First-principles data

An O atom (bonded to 2 In, 1 Ga and 1 Zn; 3.29 Å from the defect) at interstitial H (charge -1; as a hydroxyl; nearest metals In at 2.5 Å, In at 2.7 Å, In at 2.8 Å, Ga at 2.8 Å and Ga at 2.9 Å) in amorphous oxide with a metal composition of In:Ga:Zn = 10:1:1 was studied in DFT (r2SCAN) (remark: not checked against measurements; a learned potential made the glass; it may ionize in a larger cell; metals trap two of the electrons, and in HSE06 such forms are almost never as stable as charge +1; without the cell's charged background, about 0.2 eV higher per unit of positive charge; with the core hole its sign may differ), where its O 1s binding energy shift without final-state effects, relative to the O average in the defect-free film equals -0.32 eV and its O 1s binding energy shift in the initial-state approximation, relative to the same atom without the defect equals -0.05 eV.
The recoil ejection of RuH from the surface of Ru(0001), with a full layer of H in fcc hollows (single trajectory, E_recoil = 8.631 eV, whole-group kick of RuH (shared ligands counted) outward along the normal, 9 Ru-Ru + 2 Ru-H + 2 H-Ru anchoring bonds, Ru depth 1.04 Å below the highest atom, 1.01 nm² cell at 0 K, departing fragment = kicked atoms + attached ligands − anything broken off) was studied in r²SCAN molecular dynamics, where its E⊥ of the departing fragment at 140.86 fs equals 0.73 eV and its E⊥ of the departing fragment at 187.72 fs equals 0.53 eV.
a dangling bond of As3≡Ga• type near the GaAs(110)/HfO₂ interface (1.0 Å into the GaAs from interface 2, the lower (110) face of GaAs against HfO2, total charge 0, reaction: Ga• + H2O → Ga-OH + H) was studied in HISS (remark: one path at one site in one model; the dangling bond's spin starts on another atom; the released atom ends up bonded, not free; the reactants have a lower arrangement; not checked against measurements), where its ΔEIS vs. DB⁰ + H₂O(g) equals 0.10 eV.
Vacancy-mediated migration of Na in hexagonal MoC [P-6m2] (occupying the Mo lattice site, associated with a missing Mo atom) was studied in DFT (r2SCAN) (remark: not checked against measurements; the host rearranges differently round the pair and the lone vacancy), where its solute–vacancy binding energy (positive = attractive) equals 1.06 eV.
An ordered monolayer of the carboxylic acid C12H24O3 (R-COOH → RCOO* + H*, R = 11-hydroxyundecyl, H* on a surface anion) on bare monoclinic ZrO2(-111) (2.25 molecules per nm², 1 per cell) was studied in rev-vdW-DF2 (remark: this kind of calculation missed its lab check; such changes were mostly too negative), where its work function change upon coating (vacuum level shift, no band bending) equals -1.99 eV.
Within RPBE on rescaled PBEsol geometries, a free-standing 0.79 nm thick (0001) film of Co [P63/mmc] (4 atomic layers, with 9.6 Cl atoms/nm² adsorbed in an ordered layer on the top face) (remark: this method missed its lab check on elements' work functions) is found to have an average work function of the top and bottom surfaces of 4.68 eV.
Within G0W0@ωB97X-D3(BJ)//ωB97X-D3(BJ), gaseous Re(OH)2 (name: dihydroxorhenium) (remark: not checked against measurements; a ground state's spin is unsure) is found to have an ionization energy of occupied level 1, counted from the highest, degenerate levels grouped of 7.5 eV, an ionization energy of occupied level 2, counted from the highest, degenerate levels grouped of 8.6 eV, an ionization energy of occupied level 3, counted from the highest, degenerate levels grouped of 9.2 eV, an ionization energy of occupied level 4, counted from the highest, degenerate levels grouped of 10.0 eV, an ionization energy of occupied level 5, counted from the highest, degenerate levels grouped of 12.2 eV and an ionization energy of occupied level 6, counted from the highest, degenerate levels grouped of 12.5 eV.
The Sb_{Si}-Pt_{Si} associate in diamond cubic Si [Fd-3m] (charge 0, spin 1/2, about Cs symmetry, nucleus: Si with 4 Si at 2.35 to 2.37 Å, 3.85 Å from the atom with the most spin, mean of 2 alike) was studied in hybrid DFT (HSE06), where its integrated spin magnetization in the atom's Voronoi volume equals 0.044 electrons, its s contribution to the site's PAW-sphere spin magnetisation equals 0.004 electrons, its atomic p spin population ρp (PAW sphere) equals 0.013 electrons and its integrated d spin density inside the atomic PAW sphere equals 0.002 electrons.
N on O's site next to Y on Zr's site in HfZrO4 [Pc] (polar orthorhombic phase, Hf and Zr in alternate (001) planes, charge +2, on the O site with 2 Hf at 2.04 to 2.13 Å and 1 Zr at 2.17 Å) was studied in DFT (r2SCAN), where its Bader charge of one O atom 2.8 Å from the defect center (lower value of the 2 types at that distance) equals -1.35 e, its partial charge q from Bader analysis of one O atom 2.8 Å away from the defect center, the higher in signed value of 2 types there equals -0.91 e, its ⟨q_Bader⟩ over 2 O atoms at 2.9 Å from the defect centre equals -1.33 e, its net Bader charge of one oxygen atom located 3.2 Å from the centre of the defect equals -1.34 e, its net Bader charge of one oxygen atom located 3.3 Å from the centre of the defect equals -1.31 e and its net Bader charge of one oxygen atom located 3.6 Å from the centre of the defect equals -1.35 e.
gaseous GaCl2(hmds) (name: (bis(trimethylsilyl)amido)dichlorogallium) was studied in binary-encounter-Bethe (BEB) theory on Hartree-Fock orbitals with an ωB97M-V threshold (remark: not checked against measurements), where its electron energy at the ionization cross section maximum equals 74 eV.
C_{N} in monoclinic ordered Ga₀.₁₂₅Al₀.₈₇₅N [Cm] (ordered alloy, substitution at a 2a site surrounded by 3 aluminum and 1 gallium atoms, on average 1.91 Å away) was studied in hybrid DFT (HSE06) (remark: a charge may not be stable; not checked against measurements), where its highest stable charge state equals 3 e.
Within DFT (r2SCAN), interstitial Pt in alpha-quartz GeO2 [P3121] is found to have a QTAIM charge of the Pt atom with the defect in the +3 charge state of 1.35 e, a QTAIM charge of the Pt atom with the defect in the +2 charge state of 0.91 e, a QTAIM charge of the Pt atom with the defect in the +1 charge state of 0.54 e and a QTAIM charge of the Pt atom with the defect in the 0 charge state of 0.07 e.
Within RPBE//r²SCAN+rVV10, the reaction N2(g) → N2* (addition to dangling bonds; one N atom bonds to each site) at the two atoms of one dimer (bare Si and bare Si) on otherwise H-terminated 3C-SiC(001)-(2×1) surface (slab model with a 1.52 nm² lateral cell) (remark: r2SCAN+rVV10 missed its lab check on barriers; no saddle was found) is found to have a ΔE‡ (from the adsorbed state) of 0.71 eV and an overall activation energy, largest rise from any state to a later one of 0.90 eV.
The V_{O}-Na_{Zn} associate in wurtzite ZnO [P6₃mc] (net magnetization 1 μB (q = 0), 0 μB (q = -1)) was studied in hybrid DFT (HSE06) (remark: one charge is never the lowest (negative U); such barriers missed their lab check, and real ones can be far lower), where its height of the crossing point above the initial-state minimum in the configuration coordinate diagram, electron capture at q = 0 equals 0.07 eV, its activation barrier for capture of an electron at charge 0, Marcus model equals 0.06 eV, its Eb,p (classical, CC diagram, q = -1 before capture) equals 0.29 eV and its non-radiative hole-capture barrier by Marcus theory, starting from charge state -1 equals 0.20 eV.
Ga_{Mg} in rock salt MgO (net magnetization 0 μB (q = +1), 1 μB (q = 0)) was studied in DFT (r2SCAN) (remark: one charge is never the lowest (negative U); from an extrapolated curve; such barriers missed their lab check, and real ones can be far lower), where its height of the crossing point above the initial-state minimum in the configuration coordinate diagram, electron capture at q = +1 equals 0.13 eV, its activation barrier for capture of an electron at charge +1, Marcus model equals 0.15 eV and its non-radiative hole-capture barrier by Marcus theory, starting from charge state 0 equals 2.01 eV.
Within transition-state theory on r²SCAN+rVV10, the reaction O-H* + ZrCp(NMe2)3 → O-Zr(C5H5)(NMe2)2* + HNMe2 (first ligand exchange) on hydroxylated m-HfO₂(-111) (2.3 terminal OH, 2.3 bridging OH and 2.3 H₂O per nm²) (slab model with a 1.31 nm² lateral cell) (remark: this method missed its lab check on barriers) is found to have a base-10 logarithm of the rate constant (s⁻¹) at 100 °C, with the adsorbed state as the initial state of 10.4, a base-10 logarithm of the rate constant (s⁻¹) at 200 °C, with the adsorbed state as the initial state of 11.0, a base-10 logarithm of the rate constant (s⁻¹) at 300 °C, with the adsorbed state as the initial state of 11.4 and a base-10 logarithm of the rate constant (s⁻¹) at 400 °C, with the adsorbed state as the initial state of 11.6.
Within r²SCAN ΔSCF, a Ga atom (neighbours O at 1.83, 1.86 and 1.89 Å; H at 1.63 Å; nearest metal Zn at 3.22 Å; 1.63 Å from the defect) at an O vacancy holding one H (charge -1; as H on metal; the missing O was bonded to 1 In, 1 Ga and 1 Zn; nearest metals Zn at 1.9 Å, Ga at 1.9 Å, In at 2.2 Å, Ga at 3.2 Å and In at 3.7 Å) in amorphous oxide with a metal composition of In:Ga:Zn = 3:2:1 (remark: not checked against measurements; a learned potential made the glass; metals trap two of the electrons, and in HSE06 such forms are almost never as stable as charge +1; without the cell's charged background, about 0.2 eV higher per unit of positive charge) is found to have a ΔEB(Ga 2p) with respect to the pristine-film Ga average of 0.23 eV.
P at the Σ11 (113)[1-10] symmetric tilt grain boundary in bcc Mo (substituting for Mo, 3.04 solute atoms per nm²) was studied in PBEsol + Landauer transport (remark: the same calculation in r2SCAN missed its lab check on pure metals' clean boundaries; may not be converged), where its excess specific resistance relative to the clean boundary equals 0.233 fΩ m², its RA product equals 1.05 fΩ m², its mean electron reflection probability equals 56.9 % and its area-normalized Landauer conductance equals 0.5422 ×10¹⁵ S/m².
Ir_{Ga} in cubic ordered Ga₀.₈₇₅Al₀.₁₂₅As [F-43m] (ordered compound, not a random alloy, Wyckoff site 4a, 4 × As at d_avg = 2.46 Å) was studied in hybrid DFT (HSE06), where its lowest stable defect charge state equals -1 e.
An O atom (bonded to 1 In and 3 Zn; 3.58 Å from the defect) at an O vacancy with one H 3.7 Å away (charge +1; as H on metal; the missing O was bonded to 3 In and 2 Zn; the metals nearest to the vacant site are Zn at 2.2 Å, In at 2.2 Å, In at 2.3 Å, In at 2.5 Å and Zn at 2.5 Å) in amorphous oxide with a metal composition of In:Ga:Zn = 2:1:3 was studied in DFT (r2SCAN) (remark: not checked against measurements; a learned potential made the glass; without the cell's charged background, about 0.2 eV higher per unit of positive charge; with the core hole its sign may differ), where its O 1s binding energy shift without final-state effects, relative to the O average in the defect-free film equals -0.50 eV and its O 1s binding energy shift in the initial-state approximation, relative to the same atom without the defect equals -0.21 eV.
Within DFT (r2SCAN), Hg_{Ti} in tetragonal SrTiO₃ [I4/mcm] (net magnetization 0 μB (q = +2), 1 μB (q = +1)) (remark: one charge is never the lowest (negative U); depends on the cell's size; may include a distortion of the host itself; such barriers missed their lab check, and real ones can be far lower) is found to have a height of the crossing point above the initial-state minimum in the configuration coordinate diagram, electron capture at q = +2 of 0.08 eV, an activation barrier for capture of an electron at charge +2, Marcus model of 0.14 eV, an Eb,p (classical, CC diagram, q = +1 before capture) of 0.02 eV and a non-radiative hole-capture barrier by Marcus theory, starting from charge state +1 of 0.03 eV.
Within DFT (r2SCAN), Sc_{Mo} in tetragonal MoSi₂ [I4/mmm] is found to have a Bader charge on Sc of 1.33 e, an atomic magnetic moment of scandium of 0 μ_B, a trace of the relaxation volume tensor of 7.0 Å3, a d_min(Sc-Si) of 2.64 Å and a d_min(Sc-Mo) of 3.20 Å.
Within r²SCAN with HSE06 band edges, Cd_{B} in monoclinic Al₇BN₈ [Cm] (ordered phase of the alloy) (remark: such peaks were too low in GaN; this method missed its lab check on levels) is found to have a vertical emission energy for radiative electron capture by the 0 state of 3.62 eV.
Li at the coincidence interface of Cu(111) with Ru(0001) (substituting on the most compressed Cu site, one solute atom per 0.72 nm², matched at 13:12 surface cells, rotated by 16.1°, Ru strained by -2.7% and -2.7%) was studied in DFT (r2SCAN) (remark: not checked against measurements; an idealized interface, with no sites tried inside the Ru), where its solute binding energy relative to a substitutional site in bulk Cu, negative if bound equals 0.00 eV.
the reaction Rh(acac)(cod)* → Rh(cod)* + acac* on Rh(211) precovered with 7.9 O per nm² (1.78 nm² cell, acac: acetylacetonate, cod: 1,5-cyclooctadiene) was studied in r²SCAN+rVV10//rev-vdW-DF2 (remark: the same calculation in rev-vdW-DF2 missed its lab check on clean surfaces' barriers; the clean surface was searched harder than the layer; only an estimate, as no saddle converged; the slab's lower magnetic state isn't used; it binds differently on the clean surface), where its ΔETS relative to the clean surface (gas-phase reference for both) equals 2.37 eV.
the gas-phase dissociative electron attachment e⁻ + LaCl2(OEt) → LaCl(OEt)⁻ + Cl was studied in PBE0-D3(BJ)//ωB97X-D3(BJ) (remark: not checked against measurements), where its thermochemical threshold at 0 K equals 4.41 eV.
Within rev-vdW-DF2, a bilayer of α-In2Se3-type In2Te3 (fourfold side up) on α-In2Se3-type In2Te3 (fourfold side down) in AbBcA CaBbC stacking (stacking listed bottom to top, anions in uppercase) (remark: not checked against measurements; a layer's own planes slip at some shifts, so it may keep its form only by symmetry) is found to have a calculated bandgap of 0.3 eV.
Within r²SCAN+rVV10, Cl₂* on bixbyite Y₂O₃(111) fluorinated with 3.1 bridging F per nm² (0.52 intact molecules per nm²) (remark: partly dissociated, with a bond stretched by over 18%; at best metastable, as a reacted form is lower in r2SCAN+rVV10) is found to have a surface preparation energy (distortion to the adsorption geometry) of 0.80 eV, a deformation energy of the adsorbate of 0.84 eV, an interaction energy (E_int) of the distorted fragments, adsorbate and surface of -2.63 eV, a nonlocal vdW term of the adsorption energy of -0.23 eV, a ΔZPE_ads of 0.03 eV and a highest harmonic vibrational frequency of the adsorbate of 308 cm-1.
An N atom (in a molecule with no bond to the surface; bonded to 2 C and Si; one of 2 alike) of intact adsorbed SiMe2(NMe2)2 on a-Si₃N₄ with 4.3 NH₂/nm² and 4.3 NH/nm² (adsorbate coverage of 0.86 per nm²) was studied in r²SCAN ΔSCF on r²SCAN+rVV10 geometries (remark: its lab check passed, but had no case like this; one small patch, and a learned potential made the glass; the surface is metastable, as it has a lower form), where its N 1s BE (vs. E_vac of the adsorbate-free surface, one-point calibration to experiment) equals 403.05 eV, its N 1s chemical shift referenced to the substrate's own N 1s line equals 2.03 eV, its N 1s XPS shift due to initial-state effects, measured from the substrate's own peak equals 1.25 eV and its final-state contribution to the N 1s core-level shift relative to the substrate peak equals 0.78 eV.
Cr_{Ti} in anatase (TiO₂) (net magnetization 2 μB (q = 0), 3 μB (q = -1)) was studied in HISS (remark: this method missed its lab check), where its (0/1−) CTL above the VBM equals 1.98 eV and its (0/1−) CTL below the CBM equals 2.49 eV.
diffusion of the Co self-interstitial along the coincidence interface of B20 CoSi(001) with Ta-terminated WC-type TaN(0001) (coincidence-site match of 8:21 surface cells, θ = 0°, TaN strain -0.5%, -1.5%) was studied in DFT (PBEsol) (remark: the same calculation in r2SCAN missed its lab check; an idealized interface; the defect's lowest form includes an antisite, and might come apart; not relaxed in its magnetic state; the interface was relaxed in a higher electronic state), where its activation energy for migration along [100] equals 2.11 eV, its activation energy for migration along [010] equals 2.11 eV, its minimum migration barrier over directions, relative to the bulk value equals 0.82 eV and its migration barrier in the easiest direction minus the bulk's, plus the segregation energy equals -2.42 eV.
Within rev-vdW-DF2, an ordered monolayer of the thiol C8H18S (R-SH → RS* + ½ H2, R = octyl) on bare RuAl(110) (5.32 molecules per nm², 2 per cell) (remark: not checked against measurements; r2SCAN+rVV10's magnetism here may be an artefact) is found to have an average reaction energy per adsorbate (uncoated surface and gas as reference, negative = favourable) of -2.57 eV, an area-normalised energy of reaction between the uncoated substrate and the vapour (negative when exothermic) of -13.7 eV/nm² and a work function of the bare surface of 4.95 eV.